missing O atom near the interface of an Al₂O₃ film on GaN(0001), Al₂O₃/GaN interface #1 (Ga-polar, (0001)), 0.8 Å on the amorphous Al₂O₃ side by r2SCAN (remark: one site in one model; a lower structure may be missing; the same calculation in HSE06 missed its lab check) -> thermodynamic charge-state transition energy (+2/0) from the valence band top of GaN 1.46 eV
an O vacancy near the interface of SiO2 on GaN(1-100), 1.4 Å into the amorphous SiO2 from interface 2, at a site bonded to 2 Si by r2SCAN (remark: one site in one model; the same calculation in HSE06 missed its lab check) -> thermodynamic charge-state transition energy (+2/0) from the valence band top of GaN 0.94 eV